FeMn3Ti4 [Im-3m], (211) face / DFT (r2SCAN) / workfunction: 3.3 eV
Zn3O2Te [P1] / r²SCAN+rVV10 / calculated smallest direct band-gap energy E_g,dir: 0.59 eV
La2MgSnTe6 [P4/nmm] / r²SCAN+rVV10 / crystallographic density D_x: 6.37 g/cm^3 / E_hull (compound itself excluded from the hull): 28 meV/atom / cohesive energy E_c: 4.10 eV atom⁻¹ / density of states at the Fermi level: 0.11 per eV per atom
K3NaSeSCO3 [P1] / DFT (r2SCAN) / shear modulus μ: 10 GPa / modulus of elasticity: 26 GPa
Sc2FeCuO5 [Pna21] / r²SCAN+U / heat of formation: -2.7 eV atom⁻¹
PdTe15O31 [P1], (20-1) surface / r²SCAN+rVV10 / γ_surf: 0.6 J/m^2
CrV2B6 [P6/mmm] / the RPA on formation and cohesion (on r²SCAN's orbitals) / RPA formation energy: -0.59 eV atom⁻¹
Cu2Te [Fm-3m] / r²SCAN+rVV10 / atomic volume: 19 Å3/atom
SrZrB2O6 [R-3c] / DD-r²SCANH with spin-orbit coupling / calculated band gap E_g: 8.4 eV
PtSe [P42/mmc] / DFT (r2SCAN) / heat of formation: -0.4 eV atom⁻¹
Ni2Mo3O8 [P63mc] / r²SCAN+U / shear modulus μ: 63 GPa / modulus of elasticity: 170 GPa
W2Be2C3 [R-3m] / DFT (r2SCAN) / heat of formation: -0.2 eV atom⁻¹
CuGe3 [Cmcm] / DFT (r2SCAN) / atomic volume: 19 Å3/atom
Ga2KTe6Cl9 [P1], start: HSE06 / G₀W₀@HSE06 / lowest direct QP gap from one-shot GW starting from HSE06: 3.23 eV / E_g^dir − E_g (HSE06+G0W0): 0.04 eV
CoCuO2 [R-3m] / r²SCAN+U / calculated smallest direct band-gap energy E_g,dir: 2.42 eV
LaCo2B2 [I4/mmm], (001) surface, no spin / DFT (r2SCAN) / γ_surf: 1.6 J/m^2